DFT results

TiN (Fm-3m, #225), Rh diffusing by the vacancy mechanism, N-site substitutional–vacancy pair, vacancy also on the N site by DFT-r2SCAN => magnetic moment of the rhodium atom in the minimum-energy configuration 0 μB, relaxation volume Ω$_{rel}$ of the lowest-energy state 13.2 Å3, shortest Rh-Ti distance in the lowest-energy state 2.32 angstrom